Compound, Space group, Theory, Remark, Result
tetragonal NbCs2SeBr5, "I4mm, #107", r2SCAN+rVV10, -, hole effective mass in the ab plane 2.5 m_0; effective mass of holes in the c direction 0.96 m_0
KTl2PO4, Pmn21, r2SCAN+rVV10, -, average volume per atom 18.8 Å^3/atom
C14 Os2Nd, -, r2SCAN, -, reflectivity for light of wavelength 450 nm 58 %; reflectivity for light of wavelength 550 nm 60 %; reflectivity for light of wavelength 633 nm 65 %; reflectivity for light of wavelength 650 nm 64 %
Ag2Au6Sb, C2/m, r2SCAN, -, Re ε_r at 633 nm wavelength -16; imaginary permittivity ε″ at 633 nm 16
monoclinic potassium holmium double tungstate (KHoW2O8), "C2/c, #15", r2SCAN, -, principal EFG component V_zz at the K site 0.80 ×10²¹ V/m²; (V_xx − V_yy)/V_zz at the K site 0.03; modulus of the potassium nuclear quadrupole coupling e²Qq/h 1.16 MHz; frequency of the uppermost K NQR line 0.582 MHz; principal EFG component V_zz at the W site 30.2 ×10²¹ V/m²; (V_xx − V_yy)/V_zz at the W site 0.81
MgCu4Sn, F-43m, r2SCAN, "metallic, and in good metals electrons carry most of the heat", carrier thermal conductivity at 300 K according to the Wiedemann–Franz law 76 W m⁻¹ K⁻¹; B/G 1.80; longitudinal wave velocity 5.12 km s⁻¹; shear-wave speed c_s 2.89 km s⁻¹; average acoustic velocity 3.22 km s⁻¹; Θ_D 395 K; lower limit of lattice thermal conductivity 1.0 W m⁻¹ K⁻¹
tetragonal Zn3AuPt2, "P4/mmm, #123", r2SCAN, -, σ_abs/V for a small spherical nanoparticle in water at λ = 400–700 nm 23 μm²/μm³; σ_abs/V for a small spherical nanoparticle in water at λ = 700–1350 nm 3.4 μm²/μm³
tetragonal Mn2ErGe2, "I4/mmm, #139", r2SCAN, -, Er-5d N(E_F) per eV per Er atom 0.63; Mn-3d N(E_F) per eV per Mn atom 0.64; Ge-4s N(E_F) per eV per Ge atom 0.029; Ge-4p N(E_F) per eV per Ge atom 0.18